DFT results

1. cubic perovskite KNiF3, oxygen-on-fluorine substitution, dopant: O, 16.7%: DFT (PBE) (remark: not the ground state; doubtful: the moment doesn't fit the electron count, so bands are partly filled on this k-mesh) net spin magnetization integrated over the cell 3.71 μ_B, maximum site-projected spin moment 1.365 μ_B